Calculated properties

crystal & system & functional & remark & E(+3/+1) − E$_V$, with E$_V$ of GaN [eV] \\
\hline
nitrogen vacancy near the SiO$_2$/GaN(1$\bar{1}$00) interface & z = 0.6 Å into GaN, with z = 0 at interface 2, site surrounded by 3 Ga and 1 Si nearest neighbours & TASK & one site in one model; the defect moves or rebonds away from this site; includes a wider rearrangement of the stack; not converged with the cell's size; the same calculation in HSE06 missed its lab check & 1.10 \\